## Ni1 Pt14 V1 (P4/mmm), neutral Pt monovacancy (site 5 of 5), 32-atom cell, from the pure elements
GGA-PBEsol results
formation energy: 1.3 eV

## Al4 Co1 Ni2 Pt1 (I4/mmm), neutral Al monovacancy, 32-atom cell, from the pure elements
GGA-PBEsol results
formation energy: 2.2 eV